We ran HSE06 on a Pd substitutional on Hf in HfZrO4 (Cmmm) and found that its d_NN(Pd–O) at q = -3 is 2.19 Å, its Pd off-site displacement, q = -3 is 0.00 Å, its d_NN(Pd–O) at q = -4 is 2.01 Å and its Pd off-site displacement, q = -4 is 1.21 Å.
When a recoiling Sb atom in Sb2Te3 (tetradymite structure, bonded to 6 Te, 140-atom cell at 0 K, at r2SCAN+rVV10's lattice, kicked along [-1 0.39 0.61 0.14], 19° from pointing at a bonded neighbour, on a line that passes 1.0 Å from the Te atom 2.8 Å ahead, one trajectory after a recoil of 20.6 eV) is calculated with r²SCAN molecular dynamics, the PKA kinetic energy at t = 77.94 fs is 3.24 eV, the PKA kinetic energy at t = 114.58 fs is 0.88 eV, the PKA kinetic energy at t = 170.48 fs is 0.21 eV, the PKA kinetic energy at t = 259.51 fs is 0.16 eV, the PKA kinetic energy at t = 387.01 fs is 0.52 eV and the PKA kinetic energy at t = 574.51 fs is 0.46 eV.